Calculated properties

r2SCAN+rVV10 with HSE06 band edges predicts that C replacing O in monoclinic tritin tetroxide in P21/c (4e (0.23, 0.68, 0.5), under optimal growth conditions for forming this defect) has a defect formation energy ΔHD,q (q = +4, EF = EV) of 3.18 eV, a defect formation energy ΔHD,q (q = +3, EF = EV) of 3.57 eV, a defect formation energy ΔHD,q (q = +2, EF = EV) of 3.75 eV, a defect formation energy ΔHD,q (q = +1, EF = EV) of 4.05 eV, a defect formation energy ΔHD,q (q = -1, EF = EV) of 5.33 eV and a defect formation energy ΔHD,q (q = -2, EF = EV) of 7.45 eV.